First-principles data

Within DFT-r2SCAN, Al2AsSb [P3m1, trigonal] (under biaxial strain of -3% in the (0001) plane) is found to have a strain-induced change in total energy of 22.42 meV/atom and an avg. in-plane stress (+ = tension) of -4.793 GPa.
Within DFT-PBEsol, PbSi3C4 [Cm] (remark: without LO-TO splitting) is found to have a maximum zone-center phonon frequency (no LO-TO splitting) of 845 cm⁻¹.
CdZnSe2 [P3m1, trigonal] (ε_biax = +3.6% in the (0001) plane, all other strains zero) was studied in Stillinger-Weber (force field), where its strain-induced change in total energy equals 29.49 meV/atom and its avg. in-plane stress (+ = tension) equals 4.943 GPa.
Within PET-OMAD-S (machine-learned potential), Mo3TiGe8 [Pm, monoclinic] (-3% [100] uniaxial strain) is found to have a strain-induced change in total energy of 9.279 meV/atom and a σ (uniaxial, tension positive) of -6.418 GPa.
A 2D form of Bi2Sb4Se6Te3 was studied in DFT-PBE, where its electron affinity (EA) equals 4.82 eV.
As measured, Ta (Im-3m) has a shear modulus of 69.2 GPa (bcc, polycrystal, 298 K), a C11 of 266.3 GPa (0 K, adiabatic), a C12 of 157.4 GPa (single crystal, 300 K, adiabatic) and a C44 of 82 GPa (bcc, 300 K, adiabatic). elemental tantalum (Ta) [Im-3m, cubic] was studied in DFT-PBEsol, where its density of states N(E) averaged over approximately EF ± 0.2 eV equals 1.305 states/eV per atom, its average Fermi velocity equals 6.126 10⁵ m/s, its Voigt–Reuss–Hill shear modulus equals 72.20 GPa, its c11 equals 288.2 GPa, its c12 equals 167.8 GPa and its c44 equals 81.53 GPa.
Within DFT-PBE, ZnMgSiGeO6 [R3, rhombohedral] (ε_biax = +3% in the (0001) plane, all other strains zero) is found to have an avg. in-plane stress (+ = tension) of 13.41 GPa.
Zn4Mg3O7 [R3m, rhombohedral] (ordered, space group R3m, 29% unlike pairs) was studied in DFT-PBE, where its effective mass of electrons equals 0.24 m₀.
Within DFT-PBE, GeSi2O6 [C222, orthorhombic] (uniaxially strained by +1.6% along [100], zero transverse strain) is found to have a mean nearest-neighbour (NN) spacing of 1.644 angstrom, a shortest Si nearest-neighbour distance of 1.630 angstrom and a distance from Si to its farthest first-shell neighbor of 1.632 angstrom.
Within GLLB-SC, ZnCdS2 [P-4m2, tetragonal] is found to have a harmonic average of the effective mass of holes over crystal directions of 0.397 m₀.
PbGe3 [P3m1, trigonal] was studied in PET-MAD-S 1.6 (machine-learned potential), where its softest optical mode frequency at q = 0 (negative if unstable) equals 28.08 cm⁻¹.
Within DFT-HSE06, RuZrPb2O6 [P4/mmm, tetragonal] is found to have a largest atomic spin magnetic moment of 1.497 μB.